First-principles data

We ran PBEsol+DMFT at 600 K with a fixed double counting, paramagnetic on intermetallic Ho3Ru3InGa8 (Pm-3m) (remark: 4f levels left out; 4f moments left out) and found that its paramagnet's gap by DMFT is 0.0 eV, its mass enhancement by DMFT is 1.10, its electronic heat capacity coefficient γ by DMFT, per formula unit is 14.7 mJ/(mol K²), its instantaneous local moment by DMFT is 1.47 μB and its lasting local moment by DMFT is 0.10 μB. We ran PBEsol+DMFT at 600 K with a fixed double counting, paramagnetic on ZrFeSi (zirconium iron silicide) (P4/nmm) (double counting: fixed, bands: pbesol, kelvin: 600) and found that its paramagnet's gap by DMFT is 0.0 eV, its mass enhancement by DMFT is 3.08, its electronic heat capacity coefficient γ by DMFT, per formula unit is 51.6 mJ/(mol K²), its paramagnet's largest lasting local moment along one axis by DMFT is 1.51 μB and its largest instantaneous local moment along one axis by DMFT is 2.18 μB.